DFT results

## freestanding (001)-oriented brookite (Pbca) TiO2 film 6 cation layers thick, indexed with a = 9.2 Å, b = 5.4 Å, c = 5.1 Å, 1 × (3 O → 2 N) per face per 50 Å² cell
r2SCAN+rVV10 results
remark: not checked against measurements
mean effective coordination number CN_eff for cation plane 1 from the top surface and its counterpart from the bottom surface: 4.3
mean effective coordination number CN_eff for cation plane 2 from the top surface and its counterpart from the bottom surface: 5.7
mean effective coordination number CN_eff for cation plane 3 from the top surface and its counterpart from the bottom surface: 5.7